Calculated properties

ScSb₅Se₆Te₃, As atom occupying a Te lattice site (As_Te) (site 3 of 3) in a sheet, sublattice concentration 1/9
functional: HSE06
calculated widest DOS gap near the Fermi level EF: 1.254 eV
calculated energy gap between occupied and unoccupied states: 0.000 eV